Computed values

Calculations on Na2TeO3 (Pma2) (+0.75% uniaxial strain along [100]) with RPBE yield an electron effective mass of 0.97 electron masses.

Calculations on NbMoB4 (Pmmm) with LDA yield a volume of 9 Å³ per atom.

Experimentally, unstrained ScAlO3 (perovskite, Pnma) has a density of 4.28 g/cm³. Calculations on scandium orthoaluminate (ScAlO3) (R3m) (uniaxial strain ∥ [11-20]: -2%) with PBEsol yield a lattice constant a of 3.207 Å, a lattice constant c of 17.57 Å, a density of 3.871 g/cm³, a mean distance to the nearest neighbour of 1.906 Å, a shortest distance from Al to its first shell of neighbours of 1.838 Å and a longest distance from Al to its first shell of neighbours of 1.910 Å.

Calculations on a sheet of LiNbCl6 with PBEsol yield a mean distance to the nearest neighbour of 2.364 Å, a height between the outermost atoms of 8.689 Å, a lattice constant a of 5.878 Å, a lattice constant b of 6.168 Å and a mean distance from the Li site to its 8 nearest neighbours of 2.851 Å.

Calculations on MnCoAs4 (P2/m) with LAK yield a magnetic moment of 0.4 μB per atom.

Calculations on SrSc2HfO6 (R32) with MACE-MPA-0 (machine-learned potential) (remark: without LO-TO splitting) yield a highest zone-center phonon of 711 cm⁻¹.

With RPBE+SOC, we obtain for TaCrC2 (P-6m2) a density of states within about 0.2 eV of the Fermi level of 0.663 states/eV per atom and a mean Fermi velocity of 3.504 10⁵ m/s.

With PBE, we obtain for LaYSc2O6 (P-6m2) (uniaxial strain ∥ [1-100]: +2%) a calculated band gap of 3.2 eV.